At the r²SCAN level, orthorhombic Ga2 Lu1 Ni1 (Cmcm) shows an elastic modulus c11 of 201 GPa, an elastic modulus c12 of 72.4 GPa, an elastic modulus c13 of 107 GPa, an elastic modulus c22 of 180 GPa, an elastic modulus c23 of 51.5 GPa and an elastic modulus c33 of 177 GPa.
According to r2SCAN+rVV10, C26H22Cu3N8O10 (P-1) has an elastic modulus c11 of 72.0 GPa, an elastic modulus c12 of 34.8 GPa, an elastic modulus c13 of 28.1 GPa, an elastic modulus c22 of 44.1 GPa, an elastic modulus c23 of 21.8 GPa and an elastic modulus c33 of 26.5 GPa.
At the r2SCAN+rVV10 level, weissbergite (thallium antimony sulfide) shows an elastic modulus c45 of -0.1 GPa, an elastic modulus c46 of -1.7 GPa and an elastic modulus c56 of -0.4 GPa.
According to r2SCAN+rVV10, tetragonal Sn1 Sr4 Te5 (I4) has an elastic modulus c11 of 83.3 GPa, an elastic modulus c12 of 19.0 GPa, an elastic modulus c13 of 8.5 GPa, an elastic modulus c33 of 84.5 GPa, an elastic modulus c44 of 14.0 GPa and an elastic modulus c66 of 24.4 GPa.
At the r²SCAN level, Ba2ScO3Cl (P4/nmm) shows an elastic modulus c11 of 139 GPa, an elastic modulus c12 of 66.6 GPa, an elastic modulus c13 of 41.3 GPa, an elastic modulus c33 of 92.6 GPa, an elastic modulus c44 of 31.1 GPa and an elastic modulus c66 of 71.8 GPa.
At the r²SCAN level, monoclinic Ca1 O6 Rh1 Sr2 (P21/c) shows an elastic modulus c11 of 184 GPa, an elastic modulus c12 of 108 GPa, an elastic modulus c13 of 80.5 GPa, an elastic modulus c22 of 176 GPa, an elastic modulus c23 of 68.9 GPa and an elastic modulus c33 of 225 GPa.
According to r²SCAN, MnRhGe (Ima2) has an elastic modulus c11 of 190 GPa, an elastic modulus c12 of 118 GPa, an elastic modulus c13 of 124 GPa, an elastic modulus c22 of 240 GPa, an elastic modulus c23 of 118 GPa and an elastic modulus c33 of 259 GPa.
According to r2SCAN+rVV10, monoclinic Ba1 Bi2 Cu1 Pt1 (P21/m) has an elastic modulus c11 of 106 GPa, an elastic modulus c12 of 54.8 GPa, an elastic modulus c13 of 55.4 GPa, an elastic modulus c22 of 88.4 GPa, an elastic modulus c23 of 56.1 GPa and an elastic modulus c33 of 105 GPa.